DFT results

| Compound | System | Theory | Remark | Result |
|---|---|---|---|---|
| a-InGaZnO₄ at a low density of 5.53 g/cm³ | Zn atom (neighbours O at 1.88, 2.01, 2.02 and 2.06 Å; nearest metal Ga at 2.81 Å), non-defective cell, melt-quench realization 4 | DFT (r2SCAN) | not checked against measurements; a learned potential made the glass | ΔE_B(Zn 1s, initial state) with respect to the pristine-film Zn average 0.01 eV |
| amorphous In-Ga-Zn oxide (In:Ga:Zn = 2:1:1) | Zn atom (bonded to 4 O; 2.56 Å from the defect) at interstitial H (charge +1; as a hydroxyl; nearest metals Zn at 2.6 Å, In at 2.6 Å, In at 2.6 Å, Zn at 3.0 Å and Ga at 3.0 Å) | DFT (r2SCAN) | not checked against measurements; a learned potential made the glass; without the cell's charged background, about 0.2 eV higher per unit of positive charge; with the core hole its sign may differ | ΔE_B(Zn 1s, initial state) with respect to the pristine-film Zn average 0.52 eV; initial-state Zn 1s core-level shift (CLS) from the same atom's binding energy in the pristine structure 0.34 eV |
| In-Ga-Zn oxide (amorphous, 4:2:3 metal atomic ratio) | Zn atom (bonded to 5 O; 2.67 Å from the defect) at interstitial H (charge -1; as a hydroxyl; nearest metals Zn at 2.3 Å, Zn at 2.5 Å, Zn at 2.7 Å, In at 2.7 Å and In at 2.8 Å) | DFT (r2SCAN) | not checked against measurements; a learned potential made the glass; it may ionize in a larger cell; metals trap two of the electrons, and in HSE06 such forms are almost never as stable as charge +1; without the cell's charged background, about 0.2 eV higher per unit of positive charge; with the core hole its sign may differ | ΔE_B(Zn 1s, initial state) with respect to the pristine-film Zn average -0.08 eV; initial-state Zn 1s core-level shift (CLS) from the same atom's binding energy in the pristine structure 0.18 eV |
| In-Ga-Zn oxide (amorphous, 2:3:1 metal atomic ratio) | Zn atom (bonded to 5 O; to 6 O without the defect; 2.47 Å from the defect) at interstitial H (charge +1; as a hydroxyl; nearest metals Ga at 2.4 Å, In at 2.4 Å, Zn at 2.5 Å, Ga at 2.6 Å and Ga at 2.9 Å) | DFT (r2SCAN) | not checked against measurements; a learned potential made the glass; without the cell's charged background, about 0.2 eV higher per unit of positive charge; with the core hole its sign may differ | ΔE_B(Zn 1s, initial state) with respect to the pristine-film Zn average -0.32 eV; initial-state Zn 1s core-level shift (CLS) from the same atom's binding energy in the pristine structure 0.56 eV |
| a-InZnO (In:Zn = 1:5) | Zn atom (bonded to 4 O; 3.93 Å from the defect) at an O vacancy holding two H (charge 0; as two H on metals; the missing O was bonded to 1 In and 3 Zn; nearest metals Zn at 2.0 Å, Zn at 2.1 Å, In at 2.4 Å, Zn at 2.6 Å and Zn at 2.6 Å) | DFT (r2SCAN) | not checked against measurements; a learned potential made the glass; with the core hole its sign may differ | ΔE_B(Zn 1s, initial state) with respect to the pristine-film Zn average -0.09 eV; initial-state Zn 1s core-level shift (CLS) from the same atom's binding energy in the pristine structure -0.19 eV |
| amorphous In-Ga-Zn oxide (In:Ga:Zn = 1:3:2) | Zn atom (bonded to 4 O; 3.07 Å from the defect) at interstitial H (charge -1; as H on metal; nearest metals Zn at 1.7 Å, Zn at 1.7 Å, Zn at 2.4 Å, Zn at 3.1 Å and In at 3.1 Å) | DFT (r2SCAN) | not checked against measurements; a learned potential made the glass; usually not the lowest form at this charge; without the cell's charged background, about 0.2 eV higher per unit of positive charge; with the core hole its sign may differ | ΔE_B(Zn 1s, initial state) with respect to the pristine-film Zn average 0.05 eV; initial-state Zn 1s core-level shift (CLS) from the same atom's binding energy in the pristine structure 0.06 eV |
| amorphous In-Zn oxide (In:Zn = 5:1) | Zn atom (bonded to 5 O; 3.50 Å from the defect) at an O vacancy holding one H (charge +1; as H on metal; the missing O was bonded to 3 In; nearest metals In at 2.1 Å, In at 2.3 Å, In at 2.5 Å, In at 3.1 Å and In at 3.2 Å) | DFT (r2SCAN) | not checked against measurements; a learned potential made the glass; without the cell's charged background, about 0.2 eV higher per unit of positive charge; with the core hole its sign may differ | ΔE_B(Zn 1s, initial state) with respect to the pristine-film Zn average -0.10 eV; initial-state Zn 1s core-level shift (CLS) from the same atom's binding energy in the pristine structure 0.01 eV |
| a-GaZnO (Ga:Zn = 1:5) | Zn atom (bonded to 4 O; 3.49 Å from the defect) at an O vacancy holding one H (charge +1; as H on metal; the missing O was bonded to 1 Ga and 3 Zn; nearest metals Zn at 1.5 Å, Zn at 2.1 Å, Zn at 2.1 Å, Ga at 2.4 Å and Zn at 3.4 Å) | DFT (r2SCAN) | not checked against measurements; a learned potential made the glass; without the cell's charged background, about 0.2 eV higher per unit of positive charge; with the core hole its sign may differ | ΔE_B(Zn 1s, initial state) with respect to the pristine-film Zn average 0.89 eV; initial-state Zn 1s core-level shift (CLS) from the same atom's binding energy in the pristine structure 0.09 eV |
| In-Ga-Zn oxide (amorphous, 1:1:4 metal atomic ratio) | Zn atom (bonded to 4 O; 2.93 Å from the defect) at an O vacancy holding one H (charge +1; as H on metal; the missing O was bonded to 4 Zn; nearest metals Zn at 1.9 Å, Zn at 2.1 Å, Zn at 2.4 Å, Zn at 2.8 Å and Zn at 2.9 Å) | DFT (r2SCAN) | not checked against measurements; a learned potential made the glass; without the cell's charged background, about 0.2 eV higher per unit of positive charge; with the core hole its sign may differ | ΔE_B(Zn 1s, initial state) with respect to the pristine-film Zn average 0.49 eV; initial-state Zn 1s core-level shift (CLS) from the same atom's binding energy in the pristine structure 0.47 eV |
| amorphous In-Zn oxide (In:Zn = 1:3) | Zn atom (bonded to 4 O; 3.02 Å from the defect) at interstitial H (charge +1; as a hydroxyl; nearest metals Zn at 2.4 Å, Zn at 2.4 Å, Zn at 2.5 Å, Zn at 2.9 Å and Zn at 2.9 Å) | DFT (r2SCAN) | not checked against measurements; a learned potential made the glass; without the cell's charged background, about 0.2 eV higher per unit of positive charge; with the core hole its sign may differ | ΔE_B(Zn 1s, initial state) with respect to the pristine-film Zn average 0.43 eV; initial-state Zn 1s core-level shift (CLS) from the same atom's binding energy in the pristine structure 0.09 eV |
| In-Ga-Zn oxide (amorphous, 2:1:3 metal atomic ratio) | Zn atom (bonded to 4 O; 3.83 Å from the defect) at interstitial H (charge -1; as H on metal; nearest metals Ga at 1.7 Å, Zn at 2.0 Å, Zn at 2.4 Å, Zn at 2.8 Å and Zn at 3.2 Å) | DFT (r2SCAN) | not checked against measurements; a learned potential made the glass; usually not the lowest form at this charge; without the cell's charged background, about 0.2 eV higher per unit of positive charge; with the core hole its sign may differ | ΔE_B(Zn 1s, initial state) with respect to the pristine-film Zn average -0.22 eV; initial-state Zn 1s core-level shift (CLS) from the same atom's binding energy in the pristine structure -0.21 eV |
| In-Ga-Zn oxide (amorphous, 1:4:1 metal atomic ratio) | Zn atom (bonded to 5 O; to 4 O without the defect; 3.78 Å from the defect) at interstitial H (charge -1; as a hydroxyl; nearest metals Ga at 2.4 Å, Zn at 2.5 Å, Zn at 2.5 Å, Ga at 2.8 Å and In at 3.0 Å) | DFT (r2SCAN) | not checked against measurements; a learned potential made the glass; it may ionize in a larger cell; metals trap two of the electrons, and in HSE06 such forms are almost never as stable as charge +1; without the cell's charged background, about 0.2 eV higher per unit of positive charge; with the core hole its sign may differ | ΔE_B(Zn 1s, initial state) with respect to the pristine-film Zn average 0.08 eV; initial-state Zn 1s core-level shift (CLS) from the same atom's binding energy in the pristine structure 0.14 eV |
| In-Ga-Zn oxide (amorphous, 1:1:2 metal atomic ratio) | Zn atom (bonded to 3 O; to 4 O without the defect; 2.57 Å from the defect) at an O vacancy holding two H (charge 0; as two H on metals; the missing O was bonded to 1 In and 3 Zn; nearest metals Zn at 1.8 Å, In at 2.1 Å, Zn at 2.1 Å, Zn at 2.6 Å and Zn at 3.5 Å) | DFT (r2SCAN) | not checked against measurements; a learned potential made the glass; with the core hole its sign may differ | ΔE_B(Zn 1s, initial state) with respect to the pristine-film Zn average 0.80 eV; initial-state Zn 1s core-level shift (CLS) from the same atom's binding energy in the pristine structure 0.70 eV |